{"formula": "TaNb₂Mo₃", "sg": "Cmmm, no. 65", "xc": "r2SCAN meta-GGA", "density of states within about 0.4 eV of the Fermi level [states/eV per atom]": 0.741}
{"formula": "ordered Ta₀.₅Nb₂.₅S₄", "sg": "Pm, no. 6", "xc": "rMS-RPBEl", "density of states within about 0.4 eV of the Fermi level [states/eV per atom]": 0.422}
{"formula": "La₃Pt₄Zn₄", "sg": "C2/m, no. 12", "case": "neutral La antisite on the Pt site (LaPt) (next to 2 Zn), 33-atom supercell", "xc": "HSE06 hybrid DFT", "density of states within about 0.4 eV of the Fermi level [states/eV per atom]": 0.470}
{"formula": "Zr₅Sb₃As", "sg": "P6₃/mcm, no. 193", "case": "In dopant on a Sb site (InSb), 1 out of 12", "xc": "GGA-PBEsol", "density of states within about 0.4 eV of the Fermi level [states/eV per atom]": 0.522}
{"formula": "Y8SiSe3S4", "sg": "R-3m", "case": "neutral S vacancy (site 1 of 2), 32-atom cell", "xc": "r²SCAN+D3(BJ)-ATM", "density of states within about 0.4 eV of the Fermi level [states/eV per atom]": 0.377}
{"formula": "SrCa₂Pd₂", "sg": "P4/mbm, no. 127", "xc": "r²SCAN+D3(BJ)", "density of states within about 0.4 eV of the Fermi level [states/eV per atom]": 0.405}
{"formula": "Y₂Ge₂Bi", "sg": "P4/mbm, no. 127", "case": "neutral Y-site vacancy (VY), 30-atom supercell", "xc": "r²SCAN+rVV10+SOC", "density of states within about 0.4 eV of the Fermi level [states/eV per atom]": 0.436}
{"formula": "In2AlN2As", "sg": "P3m1", "case": "neutral In vacancy (4-fold site), 24-atom cell", "xc": "r2SCAN meta-GGA", "density of states within about 0.4 eV of the Fermi level [states/eV per atom]": 0.371}
{"formula": "Sc₄SiAsS₂", "sg": "P2/m, no. 10", "case": "P dopant on an As site (PAs), 1 out of 4", "xc": "HSE06 hybrid DFT", "density of states within about 0.4 eV of the Fermi level [states/eV per atom]": 0.218}
{"formula": "UAsS", "sg": "P4/nmm", "case": "neutral H interstitial, 24-atom cell", "xc": "DFT-LDA", "density of states within about 0.4 eV of the Fermi level [states/eV per atom]": 1.646, "spin polarisation near the Fermi level [%]": 55.30, "net spin moment of the cell [μB]": 15.93, "largest spin moment on one atom [μB]": 1.617}
{"formula": "HfNbTi3C5", "sg": "R3m", "case": "W substituting for Ti (site 3 of 3), 1 in 12", "xc": "GGA-PBEsol", "density of states within about 0.4 eV of the Fermi level [states/eV per atom]": 0.254}
{"formula": "Ca₂Pd₇GaP₃", "sg": "I4̄m2, no. 119", "xc": "r²SCAN+D3(BJ)", "density of states within about 0.4 eV of the Fermi level [states/eV per atom]": 0.376}